CrPbO4 [Cmmm], -0.5% biaxial strain in the (001) plane by SevenNet-l3i5 (machine-learned potential) → ΔE vs. the undeformed cell 0.309 meV per atom, mean in-plane stress σ_∥ (positive = tensile) -0.839 GPa